DFT results

LaOF [Pnma] by r2SCAN → density 6.50 g/cm³, cohesive energy 6.67 eV/atom; vs measured: LaOF (phase not stated): density = 6.02 g/cm³
Cu2Mn3O8 (copper manganese oxide) [C2/m] by r²SCAN+U → density 5.33 g/cm³, energy above competing phases 9 meV/atom; vs measured: density = 5.23 g/cm³ (monoclinic, single crystal, directly measured density, not X-ray)